aqueous species Mg(NO₃)(H₂O)₅⁺, octahedral, singlet, ligand bound by 1 O; ligand, in any protonation state: nitrate by B3LYP-D4/C-PCM with no outer waters => O-H bond length of the most positive H 0.970 Å, zero-point energy 361.3 kJ/mol, coordination number of Mg 6
gaseous ClO2F, name: fluorodioxochlorine by binary-encounter-Bethe (BEB) theory on Hartree-Fock orbitals with an ωB97M-V threshold (remark: not checked against measurements) => total electron-impact ionization cross section at 15 eV 0.0958 Å², total electron-impact ionization cross section at 20 eV 0.732 Å², total electron-impact ionization cross section at 30 eV 2.42 Å², total electron-impact ionization cross section at 50 eV 4.42 Å², total electron-impact ionization cross section at 70 eV 5.29 Å², total electron-impact ionization cross section at 100 eV 5.67 Å²
aqueous species Cu(C₂H₈N₂)(OH)(H₂O)₂⁺, square pyramidal, doublet, ligand bound by 2 amine N; ligand, in any protonation state: ethylenediamine by B3LYP-D4/C-PCM with no outer waters => highest harmonic wavenumber 3843 cm-1
Ru(101̄5) slab with a CH₃C adsorbate layer, supercell area of 1.35 nm² by r2SCAN+rVV10//rev-vdW-DF2 => mean formation energy per adsorbate (0.7 per nm², against CH4(g) and H2(g)) 1.02 eV, mean formation energy per adsorbate (3.0 per nm², against CH4(g) and H2(g)) 0.94 eV, mean formation energy per adsorbate (4.4 per nm², against CH4(g) and H2(g)) 0.99 eV, mean formation energy per adsorbate (5.9 per nm², against CH4(g) and H2(g)) 1.11 eV, mean formation energy per adsorbate (7.4 per nm², against CH4(g) and H2(g)) 1.23 eV, mean formation energy per adsorbate (8.9 per nm², against CH4(g) and H2(g)) 1.36 eV